RPBE//r²SCAN+rVV10 predicts that the reaction Hf* + 4 F* + 3 Hhfac(g) → Hf vacancy + HfF(hfac)3(g) + 3 HF(g) at a top Hf atom (originally bonded to already come out onto the surface, 6.3 Å from its site, and has 6 F) on fluorinated m-HfO2(-111), F areal density 18.3 × 10¹⁴ cm⁻² (rebuilt surface structure, A_cell = 1.31 nm²) (remark: r2SCAN+rVV10 missed its lab check on which materials etch; the surface has many rebuilt forms, and lower ones may exist; the surface is metastable, as it has a lower form) has an overall reaction energy per atom removed of 1.86 eV.